First-principles data

| Crystal | System | Functional | Remark | Result |
|---|---|---|---|---|
| Si–O bond cleavage in Si(OH)$_2$F-OH by HF with H$_3$O⁺ in aqueous solution | extra explicit H2O: 3, etchant: 1 mol/L, preassociated, mechanism: associative | LC-ωPBE-D3(BJ)/SMD//B3LYP-D4 | this method missed its lab check; in ωB97M-V/SMD it lies below a neighboring minimum, so is no barrier from that side | ΔG(separated reactants → TS2) at 25 °C (H transfer) 29.3 kJ mol⁻¹ |
| the aqueous cleavage of the Si-N bond of Si(NH2)3-NHSiF3 (a cluster model of silicon nitride) by water | 3 further explicit waters, in pure water, associative path | ωB97M-V/SMD//B3LYP-D4 | this method missed its lab check; in ωB97M-V/SMD it lies below a neighboring minimum, so is no barrier from that side | TS2 free energy vs. free reactants (2 H transfers, 25 °C) 68.7 kJ mol⁻¹ |
| the aqueous cleavage of the Y-O bond of YF2(H2O)-OY(OH)2(H2O) (a cluster model of Y2O3) by HCl | 3 further explicit waters, etchant at 1 mol/L, its parts already together, a path on which the metal first binds the new group | r²SCAN-D4/SMD//B3LYP-D4 | this method missed its lab check; in ωB97M-V/SMD it lies below a neighboring minimum, so is no barrier from that side; includes the metal's uptake of water; the metal may hold too few waters; forms with a further bridge, which can be much lower, were left out | free energy of the second transition state (Y–O bond breaking) relative to the isolated reactants at 25 °C -104.0 kJ mol⁻¹ |
| H$_3$O⁺-mediated Ga–P bond hydrolysis in Ga(OH)$_2$(H$_2$O)–PH$_2$ (GaP cluster model) in aqueous solution | explicit solvation by 2 extra waters, 1 molar etchant, hydrolytic mechanism | LC-ωPBE-D3(BJ)/SMD//B3LYP-D4 | this method missed its lab check; in ωB97M-V/SMD it lies below a neighboring minimum, so is no barrier from that side; the vibrations don't confirm a saddle; includes the metal's uptake of water; the metal may hold too few waters | free energy of the second transition state (Ga–P bond breaking) relative to the isolated reactants at 25 °C -11.1 kJ mol⁻¹ |
| cleavage of the Si–Br bond in Si(SiH$_3$)$_3$–Br (a cluster model of halogen-etched silicon) by NH$_3$ in aqueous solution | associative pathway, 3 additional explicit waters, etchant concentration 1 mol/L | PBE0-D3(BJ)/SMD//B3LYP-D4 | this method missed its lab check; no saddle was found, so a constrained structure stands in for it | free energy of the second transition state (Si–Br bond breaking) relative to the isolated reactants at 25 °C 30.9 kJ mol⁻¹ |
| the aqueous cleavage of the Si-N bond of Si(NH2)3-NHSi(CH3)3 (a cluster model of SiCN) by HF | 3 further explicit waters, etchant at 1 mol/L, associative path | ωB97M-V/SMD//B3LYP-D4 | this method missed its lab check; in ωB97M-V/SMD it lies below a neighboring minimum, so is no barrier from that side | ΔG(separated reactants → TS2) at 25 °C (H transfer) -12.4 kJ mol⁻¹ |
| hydrolytic Si–O cleavage facilitated by aqueous H$_2$PO$_4$⁻ in a Si(OH)$_2$F-OSiH$_3$ cluster representing SiO$_2$ | associative pathway, 3 additional explicit waters, etchant concentration 1 mol/L | LC-ωPBE-D3(BJ)/SMD//B3LYP-D4 | this method missed its lab check; in ωB97M-V/SMD it lies below a neighboring minimum, so is no barrier from that side | ΔG(separated reactants → TS2) at 25 °C (H transfer) 28.1 kJ mol⁻¹ |
| oxidative attack of the aqueous HO$_2$⁻ ion on the Ge–Si bond of Ge(OSiH$_3$)$_2$(SiH$_3$)-SiH$_3$ (a model cluster for SiGe covered by its native oxide) | 3 additional explicit water molecules, 1 M etchant, stepwise oxidation | ωB97M-V/C-PCM//B3LYP-D4 | this method missed its lab check; no saddle was found, so a constrained structure stands in for it | free energy of the second transition state (Ge–Si bond breaking) relative to the isolated reactants at 25 °C -18.4 kJ mol⁻¹ |